{"formula": "reaction Ru(dmbd)(CO)3* → Ru(CO)3* + dmbd* on Ru(10-15) precovered with 11.8 H per nm²", "case": "1.69 nm² cell, dmbd: 2,3-dimethylbutadiene", "xc": "harmonic transition-state theory on rev-vdW-DF2", "remark": "this method missed its lab check on clean surfaces' barriers; DFT didn't follow the whole path; may be too fast, as any rise to the separated fragments isn't counted", "common logarithm of the reaction probability per surface collision from the gas phase at 300 °C, layer blocking not included": 0.0}
{"formula": "cubic AlGa₃P₄", "sg": "P4̄3m, cubic", "case": "vanadium atom occupying a Ga lattice site, an ordered alloy", "xc": "r²SCAN", "closest vanadium–phosphorus distance, charge state +1 [Å]": 2.34, "V dopant offset from the lattice site at q = +1 [Å]": 0.01, "closest vanadium–phosphorus distance, charge state 0 [Å]": 2.38, "V dopant offset from the lattice site at q = 0 [Å]": 0.01, "closest vanadium–phosphorus distance, charge state -1 [Å]": 2.40, "V dopant offset from the lattice site at q = -1 [Å]": 0.13}
{"formula": "Ge at the Σ3 (111)[1-10] symmetric tilt grain boundary in fcc Rh", "case": "one solute atom per 0.75 nm²", "xc": "RPBE", "remark": "the same calculation in r2SCAN missed its lab check", "solute segregation energy to the lowest-energy site from a substitutional site in bulk Rh (negative if bound) [eV]": -0.05}
{"formula": "cubic BAs", "sg": "F-43m", "case": "C on As's site next to a vacancy of B, in its lowest form at each charge", "xc": "HSE", "remark": "not checked against measurements", "hydrostatic strain-induced shift in formation energy for charge state q = 0 at ΔV/V = -1.5% [meV]": -178, "hydrostatic strain-induced shift in formation energy for charge state q = 0 at ΔV/V = +1.5% [meV]": 162, "formation energy shift for q = 0 under -2% in-plane biaxial strain on (001), energetically preferred orientation [meV]": -431, "formation energy shift for q = 0 under +2% in-plane biaxial strain on (001), energetically preferred orientation [meV]": 266, "ΔE_form (-1% strain, uniaxial stress ∥ [110], q = 0, most stable orientation) [meV]": -135, "ΔE_form (+1% strain, uniaxial stress ∥ [110], q = 0, most stable orientation) [meV]": 31}
{"formula": "first intermediate in the aqueous cleavage of the Ga-O bond of Ga(OH)2(H2O)-OGa(OH)2(H2O) (a cluster model of Ga2O3) by two HF", "case": "3 further explicit waters, etchant at 1 mol/L, its parts already together, a path on which the metal first binds the new group; at this point: with the bond whole and a new group other than water on the metal", "xc": "ωB97M-V/SMD//B3LYP-D4", "bond order (Wiberg) of the Ga–O linkage to the departing fragment": 0.45}
{"formula": "amorphous Al₂O₃ with an amorphous ZrO₂ overlayer", "case": "O atom (bonded to 3 Zr at 2.07 to 2.15 Å; 2.0 Å from the defect's centre; 3.9 Å into the amorphous ZrO2 from the interface) at an O vacancy (charge +2; 5.7 Å into the amorphous ZrO2 from the interface) in a stack", "xc": "HSE06 ΔSCF", "remark": "atoms' shifts narrowly missed their lab check; one small model of the interface; includes a wider rearrangement of the stack", "O 1s chemical shift relative to the same atom in the absence of the defect [eV]": 1.25}
{"formula": "MeOH adsorbed on β-Si3N4(0001) with 6.0 Cl and 6.0 NH per nm²", "case": "coverage 0.67 per nm², intact", "xc": "r²SCAN+rVV10", "E_def,surf [eV]": 0.01, "adsorbate preparation energy [eV]": 0.00, "ΔE_int of the deformed adsorbate and slab [eV]": -0.26, "non-local van der Waals contribution to the adsorption energy [eV]": -0.12, "ΔZPE of adsorption [eV]": 0.03, "highest harmonic wavenumber of the adsorbate [cm⁻¹]": 3796}
{"formula": "gaseous YS", "case": "name: yttrium monosulfide", "xc": "binary-encounter-Bethe (BEB) theory on G0W0 levels//ωB97X-D3(BJ)", "remark": "not checked against measurements", "Maxwellian EII rate coefficient at kT_e = 2 eV [m³/s]": 2.3e-15, "Maxwellian EII rate coefficient at kT_e = 3 eV [m³/s]": 1.1e-14, "Maxwellian EII rate coefficient at kT_e = 5 eV [m³/s]": 4.2e-14, "Maxwellian EII rate coefficient at kT_e = 10 eV [m³/s]": 1.4e-13}
{"formula": "La₂Si₂O₇ in non-crystalline form", "case": "reaction Si-O + HF → Si-F + H-O of one molecule with one Si-O bond, at one 1.61 Å bond picked as typical, with the attacked Si bonded to 4 O, and the leaving O to 1 Si and 3 La at angles of 94°, 96° and 145° to the bond", "xc": "r²SCAN+rVV10", "remark": "a learned potential made the glass; other bonds change too; rough, as the saddle's unstable mode wasn't resolved; the attacked bond doesn't fully break", "zero-point energy correction to the transition-state energy relative to the free gas and the empty glass [eV]": 0.06}
{"formula": "cubic CdMg₃Te₄", "sg": "P4̄3m, cubic", "case": "Ge atom occupying a Te lattice site (Ge_Te), an ordered alloy", "xc": "DD-RSH-CAM", "closest germanium–cadmium distance, charge state 0 [Å]": 2.65, "Ge dopant offset from the lattice site at q = 0 [Å]": 0.10, "closest germanium–magnesium distance, charge state -1 [Å]": 2.58, "Ge dopant offset from the lattice site at q = -1 [Å]": 0.15, "closest germanium–magnesium distance, charge state -2 [Å]": 2.52, "Ge dopant offset from the lattice site at q = -2 [Å]": 0.25}
{"formula": "AlN(101̄0) with OH and H coadsorbed one per site on all first-layer Al and N atoms respectively", "case": "band of the rock of CH3 bonded to Si (mixed with the antisymmetric Si-C stretch of CH3 bonded to Si; the lower in wavenumber of 2 such; 2 modes per cell) at the reacting site after the step O-H* + SiMe3(NMe2) → O-SiMe3* + HNMe2, 0.9 nm² cell", "xc": "r²SCAN+rVV10", "remark": "not checked against measurements; the product may have lower forms", "IR band intensity per simulation cell (electric field along the surface normal) [km/mol]": 1.1}
{"formula": "amorphous In-Ga-Zn-O (In:Ga:Zn = 1:4:1)", "case": "O atom (bonded to 1 In and 2 Ga at 1.82 to 2.22 Å), defect-free, quenched sample 4", "xc": "HSE06 on r²SCAN geometries", "remark": "such values missed their lab check; a learned potential made the glass", "nuclear quadrupole coupling constant C_Q of ¹⁷O [MHz]": 4.48}
{"formula": "hexagonal Pd₂Si", "sg": "P6̄2m, hexagonal", "case": "niobium impurity atoms dissolved, rich limits set by the pure elements or spontaneous vacancies, ignoring other compounds", "xc": "RPBE on r²SCAN geometries", "remark": "not checked against measurements; a lower, disordered structure isn't counted; this route is in doubt", "equilibrium activation energy for diffusion by the interstitial mechanism, relative to its most stable site (Pd-rich limit) [eV]": 3.38, "equilibrium activation energy for diffusion by the interstitial mechanism, relative to its most stable site (Si-rich limit) [eV]": 3.44}
{"formula": "reaction SiH3CH3* → CH3* + SiH3* on Ru/Si-terminated CsCl-type RuSi(110) precovered with 6.2 CO per nm²", "case": "0.97 nm² cell", "xc": "optB88-vdW//rev-vdW-DF2", "remark": "the same calculation in rev-vdW-DF2 missed its lab check on clean surfaces' barriers; the surface itself rearranges", "reverse activation barrier from the separately adsorbed products [eV]": 1.52, "transition-state energy relative to the gas-phase reactant [eV]": 0.60, "transition-state energy relative to that on the clean surface, both referenced to the gas phase [eV]": 0.71}
{"formula": "a single Re adatom on bare α-Al2O3(0001)", "xc": "GGA-PBEsol", "remark": "the same calculation in r2SCAN+rVV10 missed its lab check on barriers", "hopping barrier along the easiest diffusion direction [eV]": 0.245}
{"formula": "amorphous In-Ga oxide (In:Ga = 1:1)", "case": "O atom (bonded to 4 In; to 5 In without the defect; 3.68 Å from the defect) at an O vacancy holding one H (charge -1; as H on metal; the missing O was bonded to 3 In and 1 Ga; nearest metals Ga at 1.9 Å, In at 2.4 Å, In at 2.6 Å, In at 2.7 Å and In at 3.1 Å)", "xc": "LAK on r²SCAN geometries", "remark": "such values missed their lab check; a learned potential made the glass; it may ionize in a larger cell; metals trap two of the electrons, and in HSE06 such forms are almost never as stable as charge +1; includes a lasting rearrangement of the glass", "nuclear quadrupole coupling constant C_Q of ¹⁷O [MHz]": 1.65}
{"formula": "otherwise H-terminated (110) face of diamond", "case": "reaction C2H2(g) → C2H2* (addition to dangling bonds; one C atom bonds to the bare site) at a bare C atom, a neighbouring C bears H, 1.07 nm² cell", "xc": "r²SCAN+rVV10", "C···C distance at the TS (bond formation) [Å]": 2.21, "imaginary wavenumber of the transition state (lower limit) [cm⁻¹]": 373}
{"formula": "Hf₀.₅Zr₀.₅O₂:Sn (Pca2₁, Sn on 6.25% of cation sites)", "case": "(111) film at +2% biaxial strain, one quasi-random Hf15Zr15Sn2O64 cell, uniform polarization reversal with the polar and spacer layers swapping roles", "xc": "LDA", "remark": "not checked against measurements", "ΔE(reversed − initial), same dopant site occupancy [meV per formula unit]": 0.5, "P_s along c (ΔP/2) [μC/cm²]": 49.2}
{"formula": "SiH₂I₂/Si-terminated NbSi₂(101̄2) with an Cl precoverage of 9.1 nm⁻²", "case": "1.53 nm² cell", "xc": "optB88-vdW//rev-vdW-DF2", "remark": "the same calculation in rev-vdW-DF2 missed its lab check on clean surfaces; the surface itself rearranges; the layer rearranges into a lower form than its reference; it may split as it lands; the layer has a lower arrangement that the search missed; the search may have missed a lower arrangement of the layer; may include a further rebuilding of the surface", "binding energy to the surface (negative if bound) [eV]": -0.52}
{"formula": "amorphous In-Ga-Zn-O (In:Ga:Zn = 2:3:1)", "case": "In atom (bonded to 5 O and 2 H; to 6 O without the defect; 2.10 Å from the defect) at an O vacancy holding two H (charge 0; as two H on metals; the missing O was bonded to 1 In and 2 Ga; nearest metals Ga at 1.8 Å, In at 2.2 Å, Ga at 2.4 Å, Ga at 3.4 Å and Ga at 3.8 Å)", "xc": "HSE06 on r²SCAN geometries", "remark": "such values missed their lab check, which had only other elements; a learned potential made the glass", "indium-115 quadrupolar coupling C_Q [MHz]": 184}
{"formula": "free-standing brookite TiO₂(001) slab with 6 cation layers", "case": "indexed on a 9.2 × 5.4 × 5.1 Å cell, with 1 × (3 O replaced by 2 N) on each face per 50 Å² cell", "xc": "one-shot HSE06 on r²SCAN+rVV10 orbitals and geometries", "remark": "not checked against measurements; the k-mesh can miss a band edge", "mean ionization potential (IP) of the top and bottom surfaces [eV]": 7.38}
{"formula": "galena (PbS)", "case": "Ni interstitial (Niᵢ)", "xc": "DD-RSH-CAM", "remark": "this charge state isn't settled", "closest nickel–sulfur distance, charge state +2 [Å]": 2.39}
{"formula": "elementary step Mo(CO)6* → Mo(CO)5* + CO* on Mo(321) at an H precoverage of 10.8 nm⁻²", "case": "simulation cell of 1.67 nm² in the surface plane", "xc": "harmonic transition-state theory on RPBE//rev-vdW-DF2", "remark": "it may split as it lands; the saddle has no imaginary mode on a rigid slab; may be too fast, as any rise to the separated fragments isn't counted", "log10 of the forward rate coefficient in s⁻¹ at 200 °C": 11.7, "log10 of the forward rate coefficient in s⁻¹ at 300 °C": 11.8, "log10 of the forward rate coefficient in s⁻¹ at 400 °C": 11.9}
{"formula": "bare Pt(111)", "case": "N atom (in C2H6N; bonded to 2 C, and to 2 Pt of the surface) of the adsorbed product of the step SiMe3* → SiMe2* + Me* (earlier: SiMe3(NMe2) dissociates at its bond to NMe2), coverage 0.94 per nm²", "xc": "r²SCAN on r²SCAN+rVV10 geometries", "remark": "the program warned about the relaxation's electronic state; the product may have lower forms", "ground-state q_Bader(N) [e]": -0.95, "Bader charge on core-ionised N, counting the hole's positive charge [e]": -1.07, "gain in QTAIM electron population of the adsorbate due to the core hole (exaggerates the charge transfer)": 0.83}
{"formula": "thermal ALD of TiSi2 on Si/Ti-terminated C54-TiSi2(131) (axes a < b < c) from Ti(CH3)Cl3, then SiH2Cl2", "case": "doses: 10 Pa for 2 s then 100 Pa for 10 s, with 5 s purges", "xc": "a mean-field microkinetic model on rev-vdW-DF2 (worse than guessing on published processes)", "remark": "this model missed its lab check; growth from the precursor alone may be false; the model has no sink for the precursor's carbon, so any that stays limits growth; saturation is unsure, as dense layers rebuild the surface; no growth of TiSi2, with solid C favoured; that may be false, as this functional puts deposition too far uphill", "net Si growth per cycle at 400 °C [atoms/nm²]": 0.00, "net Ti growth per cycle at 400 °C [atoms/nm²]": 0.00}
{"formula": "[Ga(C₅H₇O₂)₂(H₂O)₂]⁺(aq)", "case": "octahedral, singlet, ligand bound by 4 carbonyl O; ligand, in any protonation state: acetylacetonate", "xc": "ωB97M-V/SMD//B3LYP-D4 with no outer waters", "q_IAO(Ga) [e]": 1.30, "mean intrinsic atomic orbital charge per acetylacetonate ligand [e]": -0.36, "average H2O ligand charge (IAO) [e]": 0.21, "maximum hydrogen IAO charge [e]": 0.444}
{"formula": "SiH2F2 adsorbed on Si/Ti-terminated Ti5Si3(0001)", "xc": "RPBE//rev-vdW-DF2", "remark": "the same calculation in rev-vdW-DF2 missed its lab check on binding energies; the program warned about an electronic state", "harmonic-oscillator adsorption free energy at 10 Pa, 200 °C [eV]": -0.25, "harmonic-oscillator adsorption free energy at 10 Pa, 300 °C [eV]": 0.02, "harmonic-oscillator adsorption free energy at 10 Pa, 400 °C [eV]": 0.28}
{"formula": "2×1-reconstructed silicon (100) surface with each dimer capped by one NH₂ and one H, every NH₂ at the same end along the row", "case": "reaction N-H* + SiH3(NiPr2) → N-SiH3* + HNiPr2 (first ligand exchange), 1.18 nm² cell", "xc": "transition-state theory on HSE06-D3(BJ)//r²SCAN+rVV10", "remark": "r2SCAN+rVV10 missed its lab check on barriers", "base-10 logarithm of the forward reaction rate constant (s⁻¹) from the adsorbed complex at 100 °C": 0.7, "base-10 logarithm of the forward reaction rate constant (s⁻¹) from the adsorbed complex at 200 °C": 3.0, "base-10 logarithm of the forward reaction rate constant (s⁻¹) from the adsorbed complex at 300 °C": 4.5, "base-10 logarithm of the forward reaction rate constant (s⁻¹) from the adsorbed complex at 400 °C": 5.6}
{"formula": "an α-In2Se3-type monolayer of GaInSe2Te (Se-Ga-Te-In-Se from the bottom)", "case": "relaxed from a polar start, fourfold metal below and sixfold above", "xc": "r²SCAN", "remark": "not checked against measurements; rough, as the gap is nearly or fully closed; another form is lower than the polar one", "E_VBM − E_vac (top side) [eV]": -5.643, "CBM energy referenced to the top-surface vacuum level [eV]": -5.652}
{"formula": "cubic Nb", "sg": "Im3̄m, cubic", "case": "Beᵢ migration", "xc": "r²SCAN", "Bader charge of Be in the lowest-energy configuration [e]": 0.05, "Be magnetic moment in the lowest-energy configuration [μB]": 0, "ground-state relaxation volume [Å3]": 13.1, "nearest beryllium-niobium separation in the lowest-energy state [Å]": 2.21}
{"formula": "monoclinic ZrO₂", "sg": "P2₁/c, monoclinic", "case": "C–Ga complex (C_O–Ga_Zr), charge +2, spin 1/2, on the O site with 3 Zr at a mean 2.09 Å, about C1 symmetry, nucleus: O with 1 Ga at 1.93 Å and 3 Zr at 2.14 to 2.29 Å, 3.07 Å from the atom with the most spin", "xc": "r²SCAN on HSE06 geometries", "remark": "in a test radical the isotropic part was over 25% off the all-electron value", "¹⁷O isotropic hyperfine coupling constant [MHz]": -12.1, "A_dip(¹⁷O) (A∥ = A_iso + 2A_dip) [MHz]": -2.60}
{"formula": "gas-phase ligand exchange AlH(CH3)2 + Si(CH3)3(N(CH3)2) → Al(N(CH3)2)(CH3)2 + SiH(CH3)3", "xc": "transition-state theory with Eckart tunneling on ωB97M-V//ωB97X-D3(BJ)", "remark": "not checked against measurements; overstated, as the saddle lies below the reactants", "log10 k at 100 °C (high-pressure limit, k in cm³ molecule⁻¹ s⁻¹)": -16.0, "log10 k at 200 °C (high-pressure limit, k in cm³ molecule⁻¹ s⁻¹)": -16.2, "log10 k at 300 °C (high-pressure limit, k in cm³ molecule⁻¹ s⁻¹)": -16.2, "log10 k at 400 °C (high-pressure limit, k in cm³ molecule⁻¹ s⁻¹)": -16.2}